DFT results

Formula; System; Theory; Remark; ΔE_seg of the lowest-energy segregation site vs. the most stable bulk Mo site (negative = favourable) [eV]
B solute at the Σ5 (310)[001] STGB in bcc Mo; 1.27 at/nm² of solute; PBEsol; the same calculation in r2SCAN missed its lab check; -3.42